Computed values

amorphous InGaZnO4, O atom (bonded to 1 In and 2 Ga; 3.23 Å from the defect) at an O vacancy holding two H (charge +2; as one H on metal and a hydroxyl; the missing O was bonded to 3 In and 1 Zn; nearest metals In at 1.8 Å, Zn at 2.0 Å, In at 2.4 Å, In at 2.6 Å and Ga at 3.5 Å) by LAK on r²SCAN geometries (remark: such values missed their lab check; a learned potential made the glass; includes a lasting rearrangement of the glass) → electric quadrupole coupling constant C_Q of the O-17 nucleus 3.90 MHz